G0W0@r²SCAN, before the exciton run on Al₂GeSe in #122 finished: calculated G0W0 band gap without excitonic effects = 2.10 eV
G0W0@r²SCAN, before the exciton run on strontium tellurate in #60 finished: calculated G0W0 band gap without excitonic effects = 5.45 eV